Computed values

- HfNbTi2O8 [Cmmm], (010) surface, 10.0 Å film: HISS largest spin moment on one atom 0.700 μB
- HfTi3Ge4 [Pmmm], neutral Ti vacancy (next to 8 Ge and 4 Ti), 32-atom cell: r2SCAN meta-GGA density of states within about 0.4 eV of the Fermi level 0.535 states/eV per atom
- ordered AlTe0.5S0.5 [P4/mmm, tetragonal]: PET-OMat-S (machine-learned potential) shear modulus (Hill average) 26.46 GPa, Young's modulus (Hill average) 68.92 GPa, energy of mixing from AlTe and AlS in the Fm-3m structure 110.0 meV/atom, Poisson's ratio (Hill average) 0.302, longitudinal speed of sound in a polycrystal 4.792 km/s, transverse speed of sound in a polycrystal 2.551 km/s
- GaAl2As3 [Pm, monoclinic], neutral aluminum on the arsenic site (site 6 of 6), supercell of 24 atoms: DFT (PBEsol) (remark: doubtful) net spin moment of the cell 0.132 μB, largest spin moment on one atom 0.013 μB
- AuI [C2/m, monoclinic], nanosheet, layer count 1: sX-LDA electron affinity 3.2 eV
- ThPd2Ge2 [I4/mmm, tetragonal]: MACE-MPA-0 (machine-learned potential) formation energy -0.8 eV/atom
- Y2Co2In [P4/mbm, tetragonal]: HISS (remark: doubtful: it relaxed to a cell whose proportions differ from the given one's by over 8%) volume 22 Å³/atom
- Ga2B3N5 [Cm], Zn substituting for Ga (site 1 of 2), 1 in 6: r2SCAN meta-GGA lattice constant a 9.213 Å, lattice constant b 2.737 Å, lattice constant c 7.004 Å, mean distance from the doped site to its 4 nearest neighbours 1.946 Å, change in volume per atom -0.341 %